Calculations on In4GaAsSb4 (R3m) (at 6 GPa) with PET-OMat-S (machine-learned potential) yield a volume of 30.2 Å³ per atom.
With PET-OMAD-S (machine-learned potential), we obtain for LaSi3Ge2 (No. 44) a shear modulus (Hill average) of 49.32 GPa, a Young's modulus (Hill average) of 122.9 GPa, a highest zone-centre vibration of the computed cell of 317.9 cm⁻¹, an energy of mixing from LaGe5 and LaSi5 in the Immm structure of 11.82 meV/atom, a Poisson's ratio (Hill average) of 0.245 and a longitudinal speed of sound in a polycrystal of 5.181 km/s.
Calculations on L12 PdCu3 (No. 221) with WC (remark: doubtful: it includes the strain energy of another functional's geometry) yield an energy relative to the I4/mmm structure of -8.10 meV/atom.
With WC, we obtain for GeSiO4 (No. 65) (+1.6% biaxial (010) strain at constant perpendicular cell length) an energy relative to the unstrained cell of 10.32 meV/atom and a mean in-plane stress, positive in tension of 11.88 GPa.
With PBEsol, we obtain for YRhC2 (No. 38) (+1% [010] uniaxial strain) (remark: doubtful) a mean Fermi velocity of 3.556 10⁵ m/s.
With BLYP, we obtain for YAgSeS (No. 156) ((0001)-plane biaxial strain: +0.5%) a calculated band gap of 1.74 eV.
Calculations on MgHg2ZnSe4 (No. 111) with PET-OMat-S (machine-learned potential) yield an elastic constant C44 of 24.81 GPa, a Poisson's ratio (Hill average) of 0.330, a longitudinal speed of sound in a polycrystal of 3.367 km/s, a transverse speed of sound in a polycrystal of 1.694 km/s and an elastic Debye temperature of 186.5 K.
With MACE-MPA-0 (machine-learned potential), we obtain for Ca4AsP11 (No. 1) (+2% biaxial (100) strain at constant perpendicular cell length) an energy relative to the unstrained cell of 5.343 meV/atom and a mean in-plane stress, positive in tension of 1.805 GPa.
With HSE06, we obtain for CdZnOS (No. 129) a density of states within about 0.2 eV of the Fermi level of 0.087 states/eV per atom.
Calculations on Ti3Ru (No. 71) with PBEsol yield a lowest optical phonon at the zone centre (negative if imaginary) of 171.8 cm⁻¹, an electron-phonon coupling constant λ of 0.676 and an electrons' mean free path at 300 K of 3.281 nm.
With LDA (VWN), we obtain for NbTiAl (Imma) a calculated band gap of 0.00 eV.
Calculations on Ti2TaNbCu8 (No. 12) ((010)-plane biaxial strain: +2%) with r2SCAN yield a longest distance from Ta to its first shell of neighbours of 2.796 Å and a strain normal to the (010) plane of -1.087 %.
With HSE06, we obtain for V2AlC MAX phase (No. 194) (+3% [1-100] uniaxial strain) a lowest optical phonon at the zone centre (negative if imaginary) of 114.4 cm⁻¹.
Calculations on Ta2Mo3 (No. 139) with LDA (remark: doubtful: it includes the strain energy of another functional's geometry) yield a formation energy of -0.17 eV per atom.
With r2SCAN, we obtain for Pb5Se4Te (C2/m) (+1.5% uniaxial strain along [001]) an energy relative to the unstrained cell of 0.987 meV/atom and a uniaxial stress, positive in tension of 0.700 GPa.
With mBEEF, we obtain for W2N (No. 59) a volume of 11.8 Å³ per atom.